Simulation summary

- Ca2Sc2O5 in Cmcm: derived from the RPA on formation and cohesion (on r2SCAN's orbitals) random-phase approximation (RPA) formation energy E_f normalized per O atom -6.41 eV
- orthorhombic lanthanum oxide La2O3 in #60: derived from the RPA on formation and cohesion (on r2SCAN's orbitals) random-phase approximation (RPA) formation energy E_f normalized per O atom -5.90 eV
- triclinic HfY3La3SrO12 in #1: derived from the RPA on formation and cohesion (on r2SCAN's orbitals) random-phase approximation (RPA) formation energy E_f normalized per O atom -6.19 eV
- orthorhombic lanthanum yttrium aluminum oxide LaY2AlO6 in #36: derived from the RPA on formation and cohesion (on r2SCAN's orbitals) random-phase approximation (RPA) formation energy E_f normalized per O atom -6.19 eV
- orthorhombic lithium scandium oxide LiSc2O3 in #63: derived from the RPA on formation and cohesion (on r2SCAN's orbitals) random-phase approximation (RPA) formation energy E_f normalized per O atom -6.38 eV
- rhombohedral ordered Mg0.5Cd0.5O in #166: derived from the RPA on formation and cohesion (on r2SCAN's orbitals) random-phase approximation (RPA) formation energy E_f normalized per O atom -4.21 eV
- monoclinic lanthanum yttrium oxide LaYO3 in #8: derived from the RPA on formation and cohesion (on r2SCAN's orbitals) random-phase approximation (RPA) formation energy E_f normalized per O atom -6.20 eV